{"compound": "Ag2AlGaS2Te2", "space_group": "C2", "method": "hybrid DFT (HSE06)", "ΔE_mix vs. I212121 AgGaSTe and I212121 AgAlSTe [meV per atom]": 0.583}